[DFT (r2SCAN)] La₄O₄S₃ (No. 38), evaluated at temperature T = 300 K: phonon frequency below which 50% of the heat is carried for a grain size of 100 nm = 72 1/cm, phonon frequency below which 90% of the heat is carried for a grain size of 100 nm = 310 1/cm
[r²SCAN+rVV10] CsLiCl₂ (No. 15): square root of the per-axis mean-square displacement (MSD) of Cs at 298 K = 0.170 Å, square root of the per-axis mean-square displacement (MSD) of Li at 298 K = 0.162 Å, square root of the per-axis mean-square displacement (MSD) of Cl at 298 K = 0.170 Å
[r²SCAN+rVV10] vacancy-ordered double perovskite cesium tellurium chloride: average on-site IFC (Cs) = 25 N/m, average on-site IFC (Te) = 218 N/m, average on-site IFC (Cl) = 52 N/m
[r²SCAN+rVV10] arsenic pentasulfide (No. 15): root mean square displacement (RMSD) of As along the crystallographic a axis at 298 K = 0.146 Å, b-axis RMS displacement of As at 298 K = 0.186 Å, root-mean-square displacement of arsenic along the c axis at 298 K = 0.146 Å, root mean square displacement (RMSD) of S along the crystallographic a axis at 298 K = 0.161 Å, b-axis RMS displacement of S at 298 K = 0.220 Å, root-mean-square displacement of sulfur along the c axis at 298 K = 0.145 Å